DFT results

CoSi2, open step edge parallel to [11-2] between (111) terraces, C1 (fluorite) structure, non-reconstructed stepped (375) surface, whole Si-Co-Si sandwich outermost, stoichiometric one-layer steps between 9.4 Å terraces, energetically second most favourable edge in PBEsol halfway between the chemical potential limits, edge coordination down to 5 at Si; GGA-PBEsol; reduction in step energy per period due to relaxation: 115 meV; additional missing neighbours per period along the step compared with the terraces (within 2.76 Å): 4; step-edge repeat length: 6.51 angstrom; step height: 3.07 angstrom
MoSi2, step edge parallel to [1-10] between (110) terraces, C11b structure, unreconstructed, one layer high, from the vicinal (1 1 -1) surface with terraces 7.8 Å wide, third lowest-energy edge termination in PBEsol at midway chemical potentials, whose least coordinated atom is Mo with 5 neighbours, with 1 fewer Si atom per period than the crystal and its terraces would have; GGA-PBEsol; reduction in step energy per period due to relaxation: 215 meV; additional missing neighbours per period along the step compared with the terraces (within 3.13 Å): 4; step-edge repeat length: 4.51 angstrom; step height: 2.26 angstrom
AlNi (space group Pm-3m, no. 221), surface step running in the [010] direction on the (100) facet with aluminum termination, 1 ML step without reconstruction, from vicinal (501) (w_terrace = 14.3 Å), 2nd most stable step-edge termination at mid-range μ in PBEsol, CN_min = 6 (Al), ΔN_Al = +0.5 per period referenced to bulk and terraces; GGA-PBEsol (remark: may include a rearrangement that the flat terrace's cell can't make); reduction in step energy per period due to relaxation: 169 meV
Mo (space group Im-3m, no. 229), step edge parallel to [010] between (100) terraces, one atomic layer in height, derived from (301) without reconstruction, steps separated by terraces of width 4.7 Å; GGA-PBEsol; reduction in step energy per period due to relaxation: 58 meV; additional missing neighbours per period along the step compared with the terraces (within 3.25 Å): 1; step-edge repeat length: 3.13 angstrom; step height: 1.56 angstrom
Ru (space group P63/mmc, no. 194), step edge parallel to [1-210] (vicinal tilt toward (10-10)) between (10-11) terraces, vicinal surface: (40-43), unreconstructed, step height: one layer, terrace width: 18.2 Å, terrace termination: short d_12, edge termination: lowest PBEsol energy, min. CN: 8 (Ru); GGA-PBEsol; reduction in step energy per period due to relaxation: -2 meV; additional missing neighbours per period along the step compared with the terraces (within 3.15 Å): 0.62; step-edge repeat length: 2.69 angstrom; step height: 2.04 angstrom
ScAl3, B step edge (close-packed, triangular microfacet) on the (111) face, L12 structure, unreconstructed, one layer high, from the vicinal (332) surface with terraces 13.3 Å wide, lowest-energy edge termination in PBEsol at midway chemical potentials, whose least coordinated atom is Al with 7 neighbours, with 0.33 fewer Sc atoms per period than the crystal and its terraces would have; GGA-PBEsol; reduction in step energy per period due to relaxation: 136 meV; additional missing neighbours per period along the step compared with the terraces (within 3.46 Å): 4; step-edge repeat length: 5.76 angstrom; step height: 2.35 angstrom
Al (space group Fm-3m, no. 225), close-packed A-step edge (square microfacet) on the (111) face, one atomic layer in height, derived from (112) without reconstruction, steps separated by terraces of width 6.6 Å; GGA-PBEsol; reduction in step energy per period due to relaxation: 25 meV; additional missing neighbours per period along the step compared with the terraces (within 3.41 Å): 2; step-edge repeat length: 2.84 angstrom; step height: 2.32 angstrom
Ir (space group Fm-3m, no. 225), open step edge parallel to [11-2] between (111) terraces, one atomic layer in height, derived from (243) without reconstruction, steps separated by terraces of width 8.1 Å; GGA-PBEsol; reduction in step energy per period due to relaxation: 317 meV; additional missing neighbours per period along the step compared with the terraces (within 3.25 Å): 4; step-edge repeat length: 4.70 angstrom; step height: 2.21 angstrom
Ti (space group P63/mmc, no. 194), alternating A- and B-type close-packed steps on the (0001) surface, non-reconstructed (01-19) vicinal with single-height steps separating terraces of width 11.3 Å, per-step average over the alternating pair; GGA-PBEsol; reduction in step energy per period due to relaxation: 59 meV; additional missing neighbours per period along the step compared with the terraces (within 3.41 Å): 2; step-edge repeat length: 2.90 angstrom; step height: 2.30 angstrom
W (space group Im-3m, no. 229), step edge parallel to [1-11] between (110) terraces, one atomic layer in height, derived from (4 3 -1) without reconstruction, steps separated by terraces of width 9.0 Å; GGA-PBEsol; reduction in step energy per period due to relaxation: 206 meV; additional missing neighbours per period along the step compared with the terraces (within 3.28 Å): 2; step-edge repeat length: 2.73 angstrom; step height: 2.23 angstrom
TiN (space group Fm-3m, no. 225), step edge parallel to [010] between (100) terraces, one atomic layer in height, derived from (601) without reconstruction, steps separated by terraces of width 12.6 Å; GGA-PBEsol; reduction in step energy per period due to relaxation: 512 meV; additional missing neighbours per period along the step compared with the terraces (within 2.53 Å): 2; step-edge repeat length: 4.21 angstrom; step height: 2.11 angstrom
WSi2, step along [1-10] on the (110) surface, C11b structure, unreconstructed, one layer high, from the vicinal (3 3 -2) surface with terraces 11.7 Å wide, third lowest-energy edge termination in PBEsol at midway chemical potentials, whose least coordinated atom is W with 5 neighbours, with 1 fewer Si atom per period than the crystal and its terraces would have; GGA-PBEsol; reduction in step energy per period due to relaxation: 280 meV; additional missing neighbours per period along the step compared with the terraces (within 3.13 Å): 4; step-edge repeat length: 4.53 angstrom; step height: 2.27 angstrom